DFT results

amorphous HfO2 with 6.7 OH per nm², carrying the product of Mo(cht)(CO)3 → Mo(cht)(CO)2* + CO, reaction Mo(cht)(CO)2* + H2 → Mo(cht)(CO)(H2)* + CO (with further changes of bonds), 1.19 nm² cell
functional: rev-vdW-DF2//r2SCAN+rVV10
remark: not checked against measurements; one patch of a glass that a learned potential made; the precursor's own reaction is doubtful; the reference surface relaxed to a lower form; the surface rearranged as it relaxed
ΔE$_{rxn}$ (separated reactants → adsorbed products): 1.49 eV

TiN(111):NH (one NH in each N site of the next layer to grow), reaction N-H* + Hf(NEtMe)4 → N-Hf(NEtMe)3* + HNEtMe (Hf(NEtMe)4 = tetrakis(ethylmethylamido)hafnium), lateral cell area: 1.47 nm²
functional: RPBE//r2SCAN+rVV10
remark: not checked against measurements
reaction energy from the separated reactants to the separated products: 0.62 eV

a-Si$_3$N$_4$ (F: 4.3 nm⁻², NH: 4.3 nm⁻²), tetrakis(ethylmethylamido)hafnium adsorbed, lateral cell area: 1.16 nm²
functional: r2SCAN+rVV10
remark: crowded by its periodic images; one patch of a glass that a learned potential made; the slab has a lower form
change in surface dipole moment per simulation cell upon adsorption (positive when its positive end faces outward): 0.51 e Å
ΔZPE for adsorption: 0.14 eV
ΔS$_{ads}$ (harmonic, 250 °C, 1 bar): -262 J/(mol K)

amorphous SiO$_2$ with 4.1×10¹⁴ OH/cm², reaction O-[C3H9Si]* + CoCp(CO)2 → O-Co(CO)2* + [C3H9Si]C5H5 (CoCp(CO)2 = dicarbonyl(cyclopentadienyl)cobalt) at a full inhibitor layer of (dimethylamino)trimethylsilane (bound by SiMe3(NMe2) + H* → SiC3H9* + C2H7N; 2.8 per nm²), less one molecule per cell,, 1.45 nm² supercell, gas pressure 10 Pa
functional: transition-state theory on ωB97M-V//r2SCAN+rVV10
remark: not checked against measurements; from a constrained structure, not a true saddle; one patch of a glass that a learned potential made; the final products' energy is unknown; the slab has a lower form; with estimated vibrations
log10 of the net rate per site in s⁻¹ at 150 °C, ignoring competing reactions: -42.1
log10 of the net rate per site in s⁻¹ at 250 °C, ignoring competing reactions: -34.1
log10 of the net rate per site in s⁻¹ at 350 °C, ignoring competing reactions: -28.7

amorphous MoO$_3$ with 4.1 × 10¹⁴ OH/cm² (model of Mo native oxide), reaction O-H* + Mo(PhEt)2 → O-Mo(PhEt)(PhEt·H)* (Mo(PhEt)2 = bis(ethylbenzene)molybdenum), lateral cell area: 1.46 nm²
functional: optB88-vdW//r2SCAN+rVV10
remark: r2SCAN+rVV10 missed its lab check on barriers; a higher saddle may lie on the way; a lower path may exist; one patch of a glass that a learned potential made; other bonds change too
activation energy from the adsorbed state: 1.68 eV
ΔE$_{TS}$ (vs. separated reactants): -1.13 eV

Mo(110) (clean surface), reaction MoF6 → MoF4* + F* + F* at a full inhibitor layer of 3-hexyne (bound by hexyne → C6H9* + ½ H2; 3.3 per nm²), lateral cell area: 1.54 nm²
functional: r2SCAN+rVV10
remark: not checked against measurements; other bonds change too; the inhibitors move aside, over an unknown barrier
ΔE$_{rxn}$ (separated reactants → adsorbed products): -1.88 eV

Ru(0001) (clean surface), reaction RuO4 → RuO3* + O* at a full inhibitor layer of butyltrihydroxysilane (bound by Si(nBu)(OH)3 → SiC4H11O3* + ½ H2; 5.1 per nm²), less one molecule per cell,, 1.57 nm² supercell, gas pressure 10 Pa
functional: transition-state theory on optB88-vdW//r2SCAN+rVV10
remark: not checked against measurements; from a constrained structure, not a true saddle; the adsorbed precursor is ionized, so this holds only at about one per cell; the reference layer relaxed to a lower form; the top may be a constrained point on the way into the layer; with estimated vibrations
log10 of the net rate per site in s⁻¹ at 150 °C, ignoring competing reactions: 0.6
log10 of the net rate per site in s⁻¹ at 250 °C, ignoring competing reactions: 2.1
log10 of the net rate per site in s⁻¹ at 350 °C, ignoring competing reactions: 2.0

Cu(111) (clean surface), reaction Ru(tmm)(CO)3 → Ru(tmm)(CO)2* + CO* (Ru(tmm)(CO)3 = tricarbonyl(trimethylenemethane)ruthenium) at a full inhibitor layer of 1,3-diisopropylimidazol-2-ylidene (bound by IiPr → IiPr*; 1.3 per nm²), lateral cell area: 1.48 nm²
functional: rev-vdW-DF2//r2SCAN+rVV10
remark: not checked against measurements; the inhibitors move aside, over an unknown barrier
ΔE$_{rxn}$ (separated reactants → adsorbed products): -0.05 eV

bare ruthenium (0001) vs. bare amorphous Al$_2$O$_3$, initial uptake of tricarbonyl(trimethylenemethane)ruthenium with no inhibitor, precursor supplied at 10 Pa
functional: transition-state theory on r2SCAN+rVV10 (no better than guessing on published processes)
remark: this method missed its lab check on sticking probabilities; first steps on ideal surfaces, not a film's selectivity; one patch of a glass that a learned potential made; the limits are for a further step that takes 1 s or no time; this approach missed its lab check on selectivity; uptake on Ru(0001) may be too high
log10(r_Ru(0001) / r$_{bare}$ Al$_2$O$_3$), lower limit, at 150 °C: 0.0
log10(r_Ru(0001) / r$_{bare}$ Al$_2$O$_3$), lower limit, at 250 °C: 0.3
log10(r_Ru(0001) / r$_{bare}$ Al$_2$O$_3$), lower limit, at 350 °C: 0.9
upper bound on log10 of the ratio of the uptake rate on Ru(0001) to that on bare Al$_2$O$_3$ at 150 °C: 4.6
upper bound on log10 of the ratio of the uptake rate on Ru(0001) to that on bare Al$_2$O$_3$ at 250 °C: 4.4
upper bound on log10 of the ratio of the uptake rate on Ru(0001) to that on bare Al$_2$O$_3$ at 350 °C: 4.2

Ta(110) (clean surface), reaction Ru(tmm)(CO)3 → C7H5O3Ru* + H* (by C-H scission; Ru(tmm)(CO)3 = tricarbonyl(trimethylenemethane)ruthenium), 1.23 nm² supercell, gas pressure 10 Pa
functional: transition-state theory on r2SCAN+rVV10
remark: this method missed its lab check on sticking probabilities
log10 of the reverse rate constant in s⁻¹ at 250 °C: 1.8
log10 of the reaction probability at 250 °C: 0.0

clean tetragonal W$_2$N(001) with a β-Mo$_2$N-type structure, HfCl4 adsorbed, lateral cell area: 1.46 nm²
functional: r2SCAN+rVV10
remark: not checked against measurements; the slab has a lower form
ΔE$_{ads}$ for the molecularly adsorbed state (negative = stable): -4.76 eV

W(110) (clean surface), bis(acetylacetonato)dioxomolybdenum adsorbed on a full inhibitor layer of acetic acid (bound by AcOH → C2H3O2* + ½ H2; 7.4 per nm²), less one molecule per cell,, 1.48 nm² supercell, gas pressure 10 Pa
functional: transition-state theory on rev-vdW-DF2//r2SCAN+rVV10
remark: not checked against measurements; with estimated vibrations
log10 of the equilibrium fractional coverage of the molecular (non-dissociated) precursor state at 250 °C, ignoring its reactions: -9.5

disordered RuO2 layer on Ru(0001), with 3.8 OH per nm² (a model of ruthenium's native oxide), reaction Ru(tmm)(CO)3 → Ru(tmm)(CO)2* + CO (Ru(tmm)(CO)3 = tricarbonyl(trimethylenemethane)ruthenium) at a full inhibitor layer of pyridine (bound by pyridine → pyridine*; 1.9 per nm²), 1.57 nm² cell
functional: rev-vdW-DF2//r2SCAN+rVV10
remark: not checked against measurements; from a constrained structure, not a true saddle; its electronic state is in doubt; one patch of a glass that a learned potential made; the reference layer relaxed to a lower form; the true top may be higher
ΔE$_{TS}$ (vs. separated reactants): 0.78 eV
activation energy from the adsorbed state: 1.69 eV
shift of the transition-state energy by the inhibitor, inhibited less uninhibited surface, each at its best site: 0.19 eV

Si$_{0.5}$Ge$_{0.5}$(100):OH,H with OH on Si and H on Ge in each dimer, alternating sides along the row, reaction MoO2Cl2 → MoOCl2(H)* + O* (in which the surface's Si-Ge bond parts, with what it took from the surface in brackets, with further changes of bonds), lateral cell area: 1.22 nm²
functional: r2SCAN+rVV10
remark: not checked against measurements; one random arrangement of the alloy; other bonds change too
ΔE$_{rxn}$ (separated reactants → adsorbed products): -1.58 eV

bare Co(0001), MoCl5 adsorbed on a full inhibitor layer of butylphosphonic acid (bound by BuPO3H2 → PC4H10O3* + ½ H2; 5.4 per nm²), less one molecule per cell,, 1.47 nm² cell, gas at 10 Pa
functional: transition-state theory on optB88-vdW//r2SCAN+rVV10
remark: not checked against measurements; each molecule is taken to wait as the bound ion; it binds more strongly between the inhibitors; the adsorbed precursor is ionized, so this holds only at about one per cell; with estimated vibrations
log10 of the equilibrium fractional coverage of the molecular (non-dissociated) precursor state at 400 °C, ignoring its reactions: -2.9

clean a-Al$_2$O$_3$ surface, reaction [C6H6N]* + Ru(tmm)(CO)3 → [C6H6N]Ru(tmm)(CO)2* + CO (Ru(tmm)(CO)3 = tricarbonyl(trimethylenemethane)ruthenium) at a full inhibitor layer of aniline (bound by aniline → C6H6N* + H*; 2.7 per nm²), less one molecule per cell,, lateral cell area: 1.11 nm²
functional: HSE06-D3(BJ)//r2SCAN+rVV10
remark: not checked against measurements; one patch of a glass that a learned potential made
ΔE$_{rxn}$ (separated reactants → adsorbed products): 0.70 eV
reaction energy from the separated reactants to the separated products: 1.12 eV

OH-covered wurtzite CoO(0001) (5.7 bridging OH/nm²) as a model for the native oxide on Co, reaction C3H9OSi* + H2O → C3H10OSi + OH* at a full inhibitor layer of (dimethylamino)trimethylsilane (bound by SiMe3(NMe2) + H* → SiC3H9* + C2H7N; 2.8 per nm²), 1.40 nm² supercell, gas pressure 10 Pa
functional: transition-state theory on rev-vdW-DF2//r2SCAN+rVV10
remark: r2SCAN+rVV10 missed its lab check on layers' densities and losses; a higher saddle may lie on the way; includes a rearrangement of the surface; the saddle may be that of another motion; the top comes before the co-reactant splits; this method nearly closes the oxide's gap
log10 of the net rate per site in s⁻¹ at 150 °C, ignoring competing reactions: -4.2
log10 of the net rate per site in s⁻¹ at 250 °C, ignoring competing reactions: -3.4
log10 of the net rate per site in s⁻¹ at 350 °C, ignoring competing reactions: -2.8
log10 of the net rate per site in s⁻¹ at 450 °C, ignoring competing reactions: -2.3

Si(100)-(2×1), with one H on each dimer atom, carrying the product of Si-H* + Ru(cymene)(chd) → Si-Ru(cymene)(chd·H)*, H2 adsorbed, lateral cell area: 1.18 nm²
functional: ωB97M-V//r2SCAN+rVV10
remark: not checked against measurements; the precursor's own reaction is doubtful
ΔE$_{ads}$ for the molecularly adsorbed state (negative = stable): -0.09 eV